Computed values

amorphous indium gallium oxide with an atomic In:Ga ratio of 2:1, In atom (bonded to 6 O; 3.84 Å from the defect) at an O vacancy holding one H (charge -1; as H on metal; the missing O was bonded to 1 In and 2 Ga; nearest metals In at 1.5 Å, Ga at 2.1 Å, Ga at 2.1 Å, In at 3.2 Å and Ga at 3.4 Å)
functional: r2SCAN meta-GGA
remark: not checked against measurements; a learned potential made the glass; the structure isn't a minimum in HSE06; it may ionize in a larger cell; metals trap two of the electrons, and in HSE06 such forms are almost never as stable as charge +1; without the cell's charged background, about 0.2 eV higher per unit of positive charge; with the core hole its sign may differ
initial-state In 1s core-level shift (CLS) from the mean In binding energy in the defect-free film: -0.05 eV
ΔEB(In 1s, initial state) with respect to the same site in the defect-free cell: 0.04 eV

amorphous form of In₂O₃, In atom (with a share of the trapped electrons; neighbours O at 2.12, 2.14, 2.22 and 2.25 Å; nearest metal In at 3.16 Å; 2.46 Å from the defect) at interstitial H (charge -1; as a hydroxyl; nearest metals In at 2.5 Å, In at 2.7 Å, In at 2.8 Å, In at 2.9 Å and In at 2.9 Å)
functional: r2SCAN meta-GGA
remark: not checked against measurements; a learned potential made the glass; it may ionize in a larger cell; metals trap two of the electrons, and in HSE06 such forms are almost never as stable as charge +1; includes a lasting rearrangement of the glass; without the cell's charged background, about 0.2 eV higher per unit of positive charge; with the core hole its sign may differ
initial-state In 1s core-level shift (CLS) from the mean In binding energy in the defect-free film: 0.39 eV
ΔEB(In 1s, initial state) with respect to the same site in the defect-free cell: 0.04 eV

In-Ga-Zn oxide (amorphous, 1:4:1 metal atomic ratio), In atom (with a share of the trapped electrons; neighbours O at 2.13, 2.19 and 2.21 Å; nearest metal Ga at 2.80 Å; 4.32 Å from the defect) at interstitial H (charge -1; as a hydroxyl; nearest metals Ga at 2.3 Å, Zn at 2.6 Å, Ga at 2.6 Å, In at 2.8 Å and Zn at 2.9 Å)
functional: r2SCAN meta-GGA
remark: not checked against measurements; a learned potential made the glass; metals trap two of the electrons, and in HSE06 such forms are almost never as stable as charge +1; includes a lasting rearrangement of the glass; without the cell's charged background, about 0.2 eV higher per unit of positive charge; with the core hole its sign may differ
initial-state In 1s core-level shift (CLS) from the mean In binding energy in the defect-free film: 0.03 eV
ΔEB(In 1s, initial state) with respect to the same site in the defect-free cell: -0.56 eV

amorphous indium zinc oxide with an atomic In:Zn ratio of 1:2, In atom (bonded to 6 O; 2.82 Å from the defect) at interstitial H (charge -1; as a hydroxyl; nearest metals Zn at 2.3 Å, Zn at 2.4 Å, In at 2.8 Å, Zn at 3.0 Å and In at 3.0 Å)
functional: r2SCAN meta-GGA
remark: not checked against measurements; a learned potential made the glass; it may ionize in a larger cell; metals trap two of the electrons, and in HSE06 such forms are almost never as stable as charge +1; without the cell's charged background, about 0.2 eV higher per unit of positive charge; with the core hole its sign may differ
initial-state In 1s core-level shift (CLS) from the mean In binding energy in the defect-free film: 0.23 eV
ΔEB(In 1s, initial state) with respect to the same site in the defect-free cell: 0.26 eV